{"compound": "nickel palladium oxide (NiPd2O5)", "space_group": "P-1, No. 2", "method": "r2SCAN+U", "volume [Å³/atom]": 10.9}
{"compound": "platinum titanium fluoride (PtTiF4)", "space_group": "Cmcm, No. 63", "method": "r2SCAN+U", "volume [Å³/atom]": 13.2}
{"compound": "intermetallic SrCr3Ga5", "space_group": "P-3m1, No. 164", "method": "r2SCAN meta-GGA", "volume [Å³/atom]": 18.4}
{"compound": "lanthanum cobalt oxide (La2Co3O7)", "space_group": "P2_1, No. 4", "method": "r2SCAN meta-GGA", "volume [Å³/atom]": 13.8}
{"compound": "ThMnCoSn2", "space_group": "P4/nmm", "method": "r2SCAN meta-GGA", "volume [Å³/atom]": 21.1}
{"compound": "LuIn3O6", "space_group": "C2", "system": "no spin", "method": "r2SCAN meta-GGA", "volume [Å³/atom]": 13.3}
{"compound": "calcium gallium tungsten telluride (CaGa2WTe6)", "space_group": "P-1, No. 2", "method": "r2SCAN meta-GGA", "volume [Å³/atom]": 32.6}
{"compound": "intermetallic Lu2RuCd", "space_group": "Pm-3m, No. 221", "method": "r2SCAN meta-GGA", "volume [Å³/atom]": 20.9}
{"compound": "NiPtGeO5", "space_group": "P-1", "method": "r2SCAN+U", "volume [Å³/atom]": 10.4}
{"compound": "copper ruthenium oxide (Cu3RuO5)", "space_group": "P2/m, No. 10", "method": "r2SCAN meta-GGA", "volume [Å³/atom]": 10.7}
{"compound": "K16LiV8Mn7H48", "space_group": "P-3m1, No. 164", "method": "r2SCAN+rVV10", "volume [Å³/atom]": 12.7}
{"compound": "tungsten beryllium boride (WBeB)", "space_group": "Pnma, No. 62", "method": "r2SCAN meta-GGA", "volume [Å³/atom]": 9.5}
{"compound": "intermetallic FeNi2Au", "space_group": "P4/nmm, No. 129", "method": "r2SCAN meta-GGA", "volume [Å³/atom]": 12.6}
{"compound": "manganese palladium fluoride (Mn3PdF8)", "space_group": "R-3, No. 148", "method": "r2SCAN+U", "volume [Å³/atom]": 12.1}
{"compound": "MgInO2", "space_group": "R-3m", "method": "r2SCAN meta-GGA", "volume [Å³/atom]": 13.5}
{"compound": "PtSb2S4", "space_group": "C2/m, No. 12", "method": "r2SCAN+rVV10", "volume [Å³/atom]": 25.1}